According to r2SCAN, BaSc3(BO3)4 (R32) has a mean vibrational wavenumber of the Ba sublattice of 103 1/cm, a mean vibrational wavenumber of the Sc sublattice of 236 1/cm, a mean vibrational wavenumber of the B sublattice of 852 1/cm and a mean vibrational wavenumber of the O sublattice of 462 1/cm.